First-principles data

According to HSE06 on r2SCAN+rVV10 geometries, a free-standing (-111) film of 3 cation layers cut from monoclinic (P21/c) ZrO2 (in-plane lattice relaxed, with areas as cut, bare) (remark: this method missed its lab check; the k-mesh can miss a band edge) has an ionisation energy (from the bulk band edge, mean of both faces) of 7.85 eV.